DFT results

crystal	space group	system	method	remark	formation energy relative to that of C's most stable site (extreme Si-rich limit, where a native defect costs no energy) [eV]
TiSi	Pnma, #62	interstitial carbon atom (C_i)	RPBE	not checked against measurements	0.09